We ran DFT (r2SCAN) on Ru1 Sr1 Zn3 (space group Pm-3m) and found that its R at λ = 450 nm is 44 %, its R at λ = 550 nm is 29 %, its R at λ = 633 nm is 20 % and its R at λ = 650 nm is 21 %.
We ran DFT (r2SCAN) on SrMg4Au (space group Pmma) (remark: metallic, and in good metals electrons carry most of the heat) and found that its bulk modulus divided by modulus of rigidity is 1.74, its longitudinal sound velocity vL is 4.06 km/s, its shear sound velocity is 2.32 km/s, its average speed of sound is 2.57 km/s, its Debye temperature is 260 K and its minimal lattice thermal conductivity (k_min) is 0.56 W/m·K.